Ca2LaYIr2Zn2 (C2) | optB88-vdW (remark: doubtful: it includes the strain energy of another functional's geometry) | mixing energy relative to CaLaIrZn and CaYIrZn in the Amm2 structure 1.202 meV atom⁻¹